| crystal | theory | remark | thermochemical threshold energy at 0 K [eV] |
|---|---|---|---|
| gas-phase dissociative ionization e⁻ + PPhCl2 → PCl2 + Ph⁺ + 2 e⁻ | CCSD(T)//ωB97X-D3(BJ) | not checked against measurements | 11.70 |